the study of adsorption in HSE06 (starting from r²SCAN's structures) predicts that the (100) surface of chalcopyrite CdGeP2 [I-42d] has an adsorption energy of O by HSE06 of -0.14 eV, an adsorption energy of S by HSE06 of -1.14 eV and an adsorption energy of O less that of S by HSE06 of 1.00 eV. the study of adsorption in HSE06 (starting from r²SCAN's structures) predicts that the (11-20) surface of ZnAlAsSe [R3m] has an adsorption energy of O by HSE06 of 0.25 eV, an adsorption energy of S by HSE06 of 0.02 eV and an adsorption energy of O less that of S by HSE06 of 0.24 eV.